Task: estimate the N12 result for SnWHf (I4/mmm).
Answer: wavenumber of the lowest-lying optical phonon at the Brillouin zone centre (negative if imaginary) 68.09 cm⁻¹

Task: estimate the HSE06 result for RuN2 (Pnnm) (+1.5% uniaxial strain along [001]).
Answer: near-Fermi-level density of states (DOS, window half-width ≈ 0.2 eV) 0.228 states/eV per atom, strain energy Es 1.647 meV atom⁻¹ and applied uniaxial stress (σ > 0 for tension) 4.853 GPa

Q: What does r2SCAN+SOC give for Al4InRhY (P4/mmm)?
A: The theoretical bandgap energy is 0.0 eV.

Q: What does PET-OMat-S (machine-learned potential) give for RuCoNbSi2 (I-4m2)?
A: The bulk modulus B0 is 200 GPa.

Task: estimate the PBEsol result for Rb2I2BrCl (Cm) (1 + 1 superlattice).
Answer: Debye temperature (elastic) 100.6 K

Task: estimate the r2SCAN+D3(BJ) result for Cl3F (Cmc21) (at 4 GPa).
Answer: mean atomic volume 19 Å^3/atom

Q: What does GLLB-SC give for tetragonal SrC2 (I4/mmm) (-1.2% biaxial strain parallel to (110))?
A: The theoretical direct band gap is 4.418 eV.

Q: What does r2SCAN give for Be2AsN3 (Cmc21) (at 10 GPa)?
A: The wavenumber of the lowest-lying optical phonon at the Brillouin zone centre (negative if imaginary) is 220.7 cm⁻¹, the direction-averaged optical dielectric constant is 4.852 and the directionally averaged long-wavelength refractive index is 2.203.

Task: estimate the PET-MAD-S 1.6 (machine-learned potential) result for PtPdRb4H4 (Cmmm).
Answer: bulk modulus B0 18 GPa

Task: estimate the r2SCAN+rVV10 result for half-Heusler FeTaSb (+1.6% biaxial strain parallel to (111)).
Answer: strain energy Es 8.484 meV atom⁻¹ and average in-plane stress (σxx + σyy)/2 (tensile > 0) 4.872 GPa

Q: What does r2SCAN give for GaIn2Zr (I4/mmm) (at 0.5 GPa)?
A: The volumetric strain is -0.531 %.

Task: estimate the MS-PBEl result for TiSi (Cmcm).
Answer: near-Fermi-level density of states (DOS, window half-width ≈ 0.4 eV) 0.443 states/eV per atom

Task: estimate the HSE06 result for Ga2Ca2O5 (Fmmm).
Answer: mass density 4.520 g/cm³, average nearest-neighbor distance 1.972 Å, lattice constant a 7.704 Å, cell parameter along the b axis 7.882 Å, unit cell dimension c 14.50 Å and average distance from Ga to its 4 nearest neighbors 1.910 Å

Q: What does HSE06 give for Au4SrP2 (R-3m)?
A: The bulk modulus B0 is 79 GPa.

Q: What does SevenNet-0 (machine-learned potential) give for Sc4Sr3O9 (R-3m)?
A: The bulk modulus B0 is 121 GPa.

Task: estimate the PBEsol result for Sn6SiO8 (F-43m) (remark: doubtful).
Answer: directional harmonic mean hole mass ⟨1/mh*⟩⁻¹ 0.730 m_e

As measured, Zn2Hf (cubic Laves, MgCu2 type, Fd-3m) has a band gap of 0 eV (a metal, no gap).
Task: estimate the HSE06 result for Zn2Hf (P6/mmm).
Answer: theoretical bandgap energy 0.0 eV

Task: estimate the RPA@r2SCAN result for CdGeN2 (I-42d).
Answer: formation enthalpy -0.1 eV atom⁻¹

Q: What does SCAN+rVV10 give for PtWTaTi (F-43m)?
A: The mean atomic volume is 16 Å^3/atom.

Q: What does PBEsol give for MgNaRbSe2 (I-4m2)?
A: The CBM effective mass is 0.22 m_e.

Q: What does HISS+SOC give for Ta6Te3S (Amm2) (-3% uniaxial strain along [010])?
A: The theoretical bandgap energy is 0.0 eV.

Task: estimate the LDA result for CrSrO4 (I41/amd) (remark: doubtful).
Answer: directional harmonic mean hole mass ⟨1/mh*⟩⁻¹ 5.046 m_e

Task: estimate the SCAN result for CsCl-type ZnRh (using the RhAl cell parameters).
Answer: near-Fermi-level density of states (DOS, window half-width ≈ 0.2 eV) 0.572 states/eV per atom and avg. Fermi velocity vF 6.143 10⁵ m/s

Q: What does PBEsol give for Cu7P (Fm-3m) (remark: without LO-TO splitting)?
A: The highest phonon wavenumber at q = 0 (without LO–TO splitting) is 266 cm⁻¹.

Q: What does r2SCAN give for Bi2FeBa3O9 (P-3m1) (at 1.5 GPa)?
A: The volumetric strain is -1.085 %.

Task: estimate the MACE-MPA-0 (machine-learned potential) result for GaCuNaBO4 (I-4).
Answer: Hill shear modulus 52.88 GPa, Hill Young's modulus EH 137.7 GPa, elastic tensor component C11 206.8 GPa, elastic tensor component C12 76.49 GPa, elastic tensor component C13 96.93 GPa and elastic tensor component C33 119.6 GPa

Task: estimate the PBEsol result for Bi2Pd (I4/mmm).
Answer: near-Fermi-level density of states (DOS, window half-width ≈ 0.2 eV) 0.423 states/eV per atom and avg. Fermi velocity vF 8.638 10⁵ m/s

Task: estimate the N12 result for zinc blende GaSb (F-43m) (shear strain of +3.6% between the [001] and [110] directions).
Answer: wavenumber of the lowest-lying optical phonon at the Brillouin zone centre (negative if imaginary) 214.3 cm⁻¹

Q: What does r2SCAN give for ZnMgSSe (P63mc)?
A: The lattice constant a is 4.017 Å, the unit cell dimension c is 13.04 Å, the mass density is 3.659 g/cm³ and the average nearest-neighbor distance is 2.395 Å.

Q: What does r2SCAN+D3(BJ)-ATM give for Zn3Hg2S2Te3 (Imm2)?
A: The theoretical direct band gap is 0.304 eV.

Task: estimate the HSE06 result for Ag3ZnCa6Ba2 (I4mm).
Answer: mean atomic volume 35 Å^3/atom

Q: What does HSE06 give for LaHS2 (P21/m)?
A: The formation enthalpy is -1.6 eV atom⁻¹.